First-principles data

We ran r²SCAN on YMnSiO5 [C2/c] and found that its energy relative to the most stable decomposition products is 19 meV per atom. When Y2BeO4 [Fddd] is calculated with r²SCAN, the net magnetic moment μ is 0.00 μB per atom. We ran r2SCAN+rVV10 on Hf4S5 [Pmn21] and found that its volume is 18.4 A^3/atom. We ran r2SCAN+U on CsCoO$_{2}$ [C2/c] and found that its mass per unit volume is 4.87 g cm⁻³ and its energy relative to the most stable decomposition products is 53 meV per atom. We ran HSE06 on KCoO$_{2}$ [I-42d] and found that its computed bandgap energy is 2.81 eV. When AuPS4 [P-1] is calculated with rev-vdW-DF2, the mass per unit volume is 3.88 g cm⁻³ and the energy relative to the most stable decomposition products is -20 meV per atom. When V$_{6}$(PO$_{4}$)$_{4}$(OH)$_{3}$F [P1] is calculated with r2SCAN+U, the mass per unit volume is 3.50 g cm⁻³ and the energy relative to the most stable decomposition products is -1 meV per atom. We ran r²SCAN on Mn$_{3}$Co$_{2}$Ge$_{5}$ [C2] (remark: the magnetic order is undecided) and found that its largest atomic magnetic moment is 3.78 μB, its magnetisation μ$_{0M}$ is 0.75 T, its abs((N_↑ − N_↓)/(N_↑ + N_↓)) at E$_{F}$ is 4 % and its energetic preference for ferromagnetism over the lowest-lying alternative ordering is -21 meV per magnetic atom. When Lu$_{2}$NiMnO$_{6}$ [P2$_{1}$/c] (couplings: orders-hse06, transition: Curie, tesla: 5) is calculated with classical Monte Carlo in a field (on HSE06's couplings and r2SCAN+U's moments), the maximum magnetic entropy change for a field change of 5 T is 5.4 J/(kg K) and the maximum magnetocaloric entropy change per unit volume at 5 T is 47 mJ/(cm³ K). We ran r²SCAN on Nb$_{2}$MnFe$_{3}$ [P6$_{3}$/mmc] and found that its B$_{0}$ is 164 GPa. We ran r²SCAN on Sr$_{4}$SnW$_{2}$O$_{12}$ [R-3] and found that its mass per unit volume is 6.90 g cm⁻³ and its cohesion energy is 5.98 eV atom⁻¹. When Mg$_{3}$Zn$_{2}$O$_{5}$ [Cmcm] is calculated with r²SCAN, the computed smallest direct band-gap energy E$_{g}$,dir is 3.34 eV.